DFT results

Q: What does RPBE//rev-vdW-DF2 give for the reaction BH2OC(CH3)(CHC(CH3)(O))* → BHOC(CH3)(CHC(CH3)(O))* + H* on Ni(111)?
A: The transition-state energy relative to the gas-phase reactant is 0.75 eV.

Task: estimate the a collision-limit estimate on ωB97M-V//PBE0-D3(BJ) with Lindemann falloff result for the gas-phase reaction Rh(EtCp)(CO)2 → Rh(CO)2 + EtCp (remark: not checked against measurements; unsure, as CCSD(T) disagrees).
Answer: log10 of the upper limit to the rate constant in s⁻¹ at 300 °C in 100 Pa of N$_{2}$ -12.4

Q: What does LAK on r²SCAN geometries give for an O atom (bonded to 1 In and 2 Zn; to 1 In and 4 Zn without the defect; 3.76 Å from the defect) at interstitial H (charge +1; as a hydroxyl; nearest metals Zn at 2.3 Å, Zn at 2.4 Å, Zn at 2.4 Å, Zn at 2.6 Å and Zn at 2.6 Å) in amorphous indium zinc oxide with an atomic In:Zn ratio of 1:3 (remark: such values missed their lab check; a learned potential made the glass)?
A: The ¹⁷O quadrupole coupling C_Q (eQV_zz/h) is 3.04 MHz.

Task: estimate the r²SCAN result for SnO2 (P42/mnm) with Sb on 6.25% of the Sn sites (1.7×10²¹ cm⁻³) (periodic array of neutral dopants, at the undoped r2SCAN lattice, no spin-orbit coupling) (remark: the same calculation in HSE06 missed its lab check).
Answer: calculated electron-induced band gap change in the pristine host (jellium model, equal carrier density) -0.012 eV, shift of the absorption edge to higher energy in the dopant-free host with the same number of extra electrons in jellium 1.813 eV, optical mass of the pristine host at the same free-electron density with compensating jellium 0.453 mₑ and unscreened Drude plasma energy with the dopants replaced by jellium at the same free-electron density 2.29 eV

Task: estimate the transition-state theory on HSE06-D3(BJ)//r²SCAN+rVV10 result for the reaction O-H* + Ti(NMe2)4 → O-Ti(NMe2)3* + HNMe2 (Ti(NMe2)4 = tetrakis(dimethylamido)titanium) at a full inhibitor layer of acetic acid (bound by AcOH + OH* → C2H3O2* + H2O; 3.4 per nm²) on amorphous SiO$_{2}$ with 4.1 OH per 100 Å² of surface (1.45 nm² cell, gas at 10 Pa) (remark: not checked against measurements; from a constrained structure, not a true saddle; one patch of a glass that a learned potential made; the slab has a lower form; with estimated vibrations).
Answer: log10 k$_{fwd}$ (k$_{fwd}$ in s⁻¹, adsorbed reactant) at 250 °C -2.1

Task: estimate the rev-vdW-DF2 result for the surface reaction CCCHCHCCC_ads → CCHCHCC_ads + C2_ads over Ru(0001) (remark: the barrier may be too low, as DFT didn't follow the whole path).
Answer: d$_{TS}$(C–C) of the breaking bond 1.99 Å, magnitude of the imaginary frequency at the transition state in the rigid-slab approximation 257 cm⁻¹, q$_{ads}$(TS), net Bader charge -1.92 e and ZPE correction to the forward barrier -0.08 eV

Task: estimate the PBE0-D3(BJ)//ωB97X-D3(BJ) result for H-atom loss on electron ionization of gaseous SbH$_{2}$(SH) (products: SbH(SH)⁺ + H + 2 e⁻) (remark: not checked against measurements).
Answer: thermochemical threshold at 0 K 10.38 eV

Q: What does r²SCAN + a wind-force scattering model give for the vacancy-mediated Si self-diffusion jump in LaSi$_{2}$ (lanthanum disilicide) [I4$_{1}$/amd] (2.44 Å jump with fractional vector -0.5, 0, 0.08) (remark: this method missed its lab check; its sign is often wrong in transition metals)?
A: The wind effective valence times resistivity, K, with the current parallel to the atomic jump (negative sign for a wind force along the electron flow) is -228 uOhm cm, the electromigration wind coefficient K, ρ × Z*$_{wind}$, with j ∥ c (negative = force in the direction of electron flow) is -164 uOhm cm and the electron-wind coefficient K, wind effective charge times resistivity, for current perpendicular to c (negative for a force along the electron flow) is -244 uOhm cm.